DFT results

Task: estimate the r2SCAN result for the monoclinic Ag2Zn3Ga2(001) surface [C2/m, no. 12] (d_slab = 6.5 Å).
Answer: mean NN distance 2.627 Å, slab thickness d between the centres of the outermost atoms 5.330 Å and smallest interatomic separation 2.592 Å

Q: What does r2SCAN give for the rhombohedral Sc2Hf2Zr(0001) surface [R-3m, no. 166] (d_slab = 13.0 Å)?
A: The mean NN distance is 3.122 Å, the slab thickness d between the centres of the outermost atoms is 10.56 Å and the smallest interatomic separation is 3.103 Å.

Task: estimate the PBEsol result for a (110)-oriented film of SrSc4Zn5 (approximately 7 Å thick, indexed in the ordered unit cell, with Na on the outermost Sr sites).
Answer: mean NN distance 2.826 Å, distance between the outermost atomic planes 5.835 Å and substituent–host NN distance in the slab 3.310 Å

Q: What does HSE06 give for the trigonal Mn2SnF6(11-20) surface [P-31m, no. 162] (d_slab = 11.1 Å)?
A: The mean NN distance is 2.089 Å, the slab thickness d between the centres of the outermost atoms is 10.38 Å and the smallest interatomic separation is 2.006 Å.